crystal & system & theory & remark & standard deviation over sites of the vertical level above valence band (charge +2 to +1) [eV] & standard deviation over sites of the vertical level above valence band (charge -2 to -1) [eV] \\
\hline
amorphous La2O3 & O vacancy & HSE06 hybrid DFT & this method missed its lab check; a learned potential made the glass; only 5 of 11 sites gave a value & 0.32 & 0.13 \\